DFT results

Al<sub>3</sub>AgTi<sub>4</sub> (I4/mmm) | r²SCAN-L | heat of formation -0.30 eV/atom
CuLi<sub>4</sub>PBrCl (Imm2) | optPBE-vdW | cell volume per atom 21.4 Å³ per atom
MoTi5N6 (P4/mmm) | HSE06 | heat of formation -1.54 eV/atom
ordered Cd<sub>0.25</sub>Hg<sub>0.75</sub>O (Pm), +2% biaxial (010) strain at constant perpendicular cell length | rVV10 | strain energy per atom 6.600 meV per atom | mean in-plane normal stress in the tension-positive convention 3.030 GPa